DFT results

C10H9BrO5 (P-1) | r2SCAN+rVV10 | VB1–VB2 splitting 0.07 eV
Ag2CdSiS4 (I-42m) | r2SCAN | bulk elastic modulus 64 GPa
potassium sodalite (K4Al3Si3O12Cl) | r2SCAN | C11 117 GPa | C12 61.4 GPa | C44 41.6 GPa
Sr2YCu2AlO7 (Ima2) | r2SCAN | Neel temperature 216 K | mean-field ordering temperature 371 K | Weiss temperature θW -323 K | spin wave (SW) bandwidth WSW 423 meV | fastest spin-wave speed 130 km s⁻¹